Calculated properties

Calculations on Na₃Li₃ZnF₈ in No. 166 with r2SCAN yield a Zn 3d electron count per atom (filled states) of 10, a barycentre of the filled part of the Zn 3d band referenced to the valence band edge E_v of -2.82 eV, a F 2p electron count per atom (filled states) of 5.8 and a barycentre of the filled part of the F 2p band referenced to the valence band edge E_v of -2.12 eV.